Task: estimate the vdW-DF3-opt2 result for C14 Laves phase NbFe2.
Answer: spin moment of Nb 0.10 μB and spin moment of Fe 1.05 μB